* amorphous ternary oxide containing indium and zinc in a mole ratio of 1 to 3, O atom (bonded to 1 In and 3 Zn; 3.24 Å from the defect) at an O vacancy (charge 0; the missing O was bonded to 1 In and 3 Zn; nearest metals Zn at 1.8 Å, Zn at 1.8 Å, Zn at 1.8 Å, In at 2.2 Å and Zn at 3.1 Å): r2SCAN (remark: such values missed their lab check; a learned potential made the glass; includes a lasting rearrangement of the glass) NQCC C_Q for ¹⁷O 1.70 MHz, electric field gradient asymmetry parameter 0.30
* a free-standing (001) film of 6 cation layers cut from monoclinic (P21/c) ZrO2, with 2 H2O taken up on each face per 27 Å² cell: r²SCAN+rVV10 (remark: not checked against measurements) formation energy relative to monoclinic P21/c bulk and gas-phase H2O at 0 K -14.5 meV per cation
* CNH2* → NH2* + C* on Ir(111): rev-vdW-DF2 dTS(C-N), breaking bond 2.21 Å, rigid-slab imaginary frequency at the first-order saddle point, given as a positive number 278 cm⁻¹, net adsorbate charge at the transition state from Bader analysis -0.55 e, ZPE correction to Ea,fwd -0.05 eV
* amorphous In-Ga-Zn oxide (In:Ga:Zn = 2:1:1), O atom (bonded to 1 In, 1 Ga and 1 Zn; 3.07 Å from the defect) at an O vacancy (charge +2; the missing O was bonded to 1 In and 2 Ga; nearest metals Ga at 2.3 Å, In at 2.5 Å, Ga at 2.6 Å, In at 3.1 Å and In at 3.6 Å): r2SCAN (remark: not checked against measurements; a learned potential made the glass; without the cell's charged background, about 0.2 eV higher per unit of positive charge; with the core hole its sign may differ) initial-state O 1s core-level shift (CLS) from the mean O binding energy in the defect-free film 0.26 eV, O 1s binding energy shift without final-state effects, relative to the same atom in the absence of the defect -0.09 eV
* gaseous BMe(NH2), name: amido(methyl)boron: ωB97M-V without VV10//ωB97X-D3(BJ) electric dipole moment 1.80 D
* 2-atom Pd cluster on the TiN(111) surface terminated with a monolayer of NH substituting for the next N layer, best structure from the search, no reaction with the substrate: RPBE (remark: the same calculation in r2SCAN+rVV10 missed its lab check; an idealized termination; the flat form isn't level) cluster binding energy per atom vs. separated adatoms on the surface (positive = bound) 0.36 eV, detachment energy of one atom to an isolated adatom 0.71 eV, average energy per atom needed to remove all atoms of the cluster from the surface to vacuum as free atoms 0.88 eV
* [In(C6H5O7)(H2O)3]⁰(aq), octahedral, singlet, ligand bound by 1 alcohol O and 2 carboxyl O, protonated at carboxyl O; ligand, in any protonation state: citrate: B3LYP-D4/C-PCM with no outer waters bond length from In to the ligand's alcohol O 2.106 Å, shortest In–ligand bond distance among the carboxyl O donors 2.160 Å, longest In–O coordination bond length to a carboxyl donor atom 2.179 Å, distance from In to the nearest coordinated water oxygen 2.217 Å, longest In–O(H2O) bond 2.236 Å
* free pair of neutral magnesium and indium atoms, zero of energy at infinitely separated atoms, lowest electronic state obtained: scalar-relativistic r²SCAN (remark: not checked against measurements) pair potential V(r) at r = 0.2 Å 10554.0 eV, pair potential V(r) at r = 0.25 Å 6489.4 eV, pair potential V(r) at r = 0.3 Å 4290.1 eV, pair potential V(r) at r = 0.35 Å 2994.0 eV, pair potential V(r) at r = 0.4 Å 2133.6 eV, pair potential V(r) at r = 0.45 Å 1535.1 eV
* clean (110) surface of molybdenum, bis(ethylcyclopentadienyl)ruthenium adsorbed on a full inhibitor layer of trimethoxy(propyl)silane (bound by Si(nPr)(OMe)3 → SiC5H13O2* + CH2O* + ½ H2; 2.0 per nm²), 1.54 nm² supercell: rev-vdW-DF2//r²SCAN+rVV10 (remark: not checked against measurements) non-dissociative adsorption energy (negative if bound) -0.69 eV
* aqueous-phase Si–N bond breaking by H3PO4 in silicon nitride modeled by the Si(NH2)2F-NHSiH3 cluster, no further explicit waters, etchant at 1 mol/L, an alternative to the lowest path found, associative path: LC-ωPBE-D3(BJ)/SMD//B3LYP-D4 (remark: this method missed its lab check; ωB97M-V's Si-N barriers are far below those from measured etch rates) effective activation Gibbs energy at 25 °C (maximum rise above the lowest preceding minimum, reactants included) 58.1 kJ mol⁻¹
* In2O3(111) (bixbyite, clean surface), surface In atom (bonded to 5 O, and to O of the adsorbate; 0.9 Å below the adsorbate-free surface's top heavy atom; one of 2 alike) beside reacted acetylacetone (enol) (split into C5H7O2 (on In) and H (on O)), coverage 0.56 × 10¹⁴ cm⁻²: PBEsol ΔSCF on r²SCAN+rVV10 geometries (remark: other products may be lower) In 3d5/2 relative binding energy (substrate line set to zero) 0.14 eV
* CoSi [P213], isolated 0.66 nm thick (100) slab, 12 atomic planes, top and bottom both Co/Si-terminated, each 0.87 Å from the next Co/Si layer inward as cut, ordered overlayer of 5.2 O adatoms per nm² on the upper surface: PBEsol on rescaled r²SCAN geometries (remark: this method missed its lab check on elements' work functions) electron work function W, mean of the top and bottom sides 4.97 eV